First-principles data

When ordered ZnSe0.75S0.25 (P-43m) is calculated with r2SCAN meta-GGA, the elastic stiffness C11 is 93.9 GPa, the elastic stiffness C12 is 55.1 GPa and the elastic stiffness C44 is 43.2 GPa.